DFT results

Crystal, Space group, Case, Method, Total magnetic moment per cell [μ_B], Largest local magnetic moment (spin contribution) [μ_B]
tetragonal UPS, P4/nmm, "Sb-on-S substitution (SbS), x_Sb = 25%", HSEsol, 8.202, 2.081
monoclinic CsRbAg2ZrTe4, P2, "Bi-on-Te substitution (BiTe) (site 1 of 2), on 1 of 16 sublattice sites", AM05, 0.996, 0.269